We ran r2SCAN+U+rVV10 on CsHg2MnI8 in P-1 and found that its magnetisation is 0.096 T and its spin polarisation at Fermi level is 82 %.